formula; system; theory; remark; initial-state Ga 1s binding-energy shift (relative to its element's mean in the defect-free film) [eV]; initial-state Ga 1s binding-energy shift (relative to the same atom without the defect) [eV]
a-InGaO (In:Ga = 1:1); "Ga atom (bonded to 5 O; to 4 O without the defect; 2.45 Å from the defect) at interstitial H (charge -1; as a hydroxyl; nearest metals Ga at 2.4 Å, Ga at 2.5 Å, Ga at 2.5 Å, Ga at 2.8 Å and In at 2.9 Å)"; r²SCAN; "not checked against measurements; a learned potential made the glass; it may ionize in a larger cell; metals trap two of the electrons, and in HSE06 such forms are almost never as stable as charge +1; includes a lasting rearrangement of the glass; without the cell's charged background, about 0.2 eV higher per unit of positive charge; with the core hole its sign may differ"; -0.21; -0.04